According to r²SCAN, V_Si near the Si$_3$N$_4$/Si(001) interface (1.1 Å into the Si from interface 2, at a site bonded to 2 N + 2 Si) (remark: one site in one model; a metastable level in HSE06; includes a wider rearrangement of the stack; the same calculation in HSE06 missed its lab check) has an ε(0/-1) − E$_{VBM}$, Si of 0.21 eV.